Simulation summary

compound & space group & method & heat of formation [eV atom⁻¹] \\
\hline
La2BiO2 & Cmcm & r2SCAN+rVV10 & -3.0 \\
AgAuV2O6 & Cmcm & r2SCAN+U & -1.7 \\